DFT results

clean (001) face of ZrO2 in the monoclinic phase, etch step *ZrCl2 + HCl(g) → *ZrCl2-Cl + H (on 1 O), where Cl is shared with Zr (HCl splitting its H-Cl bond; once the site has reacted with 2 HCl), lateral cell size: 1.07 nm² / r2SCAN+rVV10 (remark: the surface is metastable, as it has a lower form; charges from the smooth valence density) / Σq_Bader (gas-derived atoms, products adsorbed): -0.02 e
clean monoclinic HfO2 (-111) surface, reaction AlCl3 → AlCl2* + Cl* (dissociative adsorption), computational cell spanning 1.31 nm^2 / r2SCAN+rVV10 (remark: charges from the smooth valence density) / q_Bader of the atoms that came from the gas, with the products adsorbed: 0.15 e